DFT results

* ZrMo2O8 (space group C2/m), +1.6% uniaxial strain along [001]: rev-vdW-DF2 (remark: doubtful) hole eff. mass (directional harmonic avg.) 2.806 m_0
* Cr2Ru (space group No. 227): GAM theoretical E_gap 0.00 eV